Computed values

Calculations on diamond-structure Si (Fd-3m) in which Mn replaces 0.781% of the atoms (N_Mn = 3.9×10²⁰ cm⁻³) (periodic dopants in charge state q = 0, undoped lattice parameters from r2SCAN, w/o SOC) with DFT-r2SCAN (remark: not checked against measurements; the valence band edge is ill-defined) yield a mean energy of the minority-spin Mn d level in the conduction band relative to the VBM of 1.65 eV, a bottom of the minority-spin Mn d level in the conduction band above the valence band edge of 1.24 eV, a top of the minority-spin Mn d level in the conduction band above the valence band edge of 2.34 eV, an occupancy of the minority-spin Mn d level in the conduction band of 0.0 % and a percentage of the minority-spin Mn d level in the conduction band residing on the Mn atom of 41 %.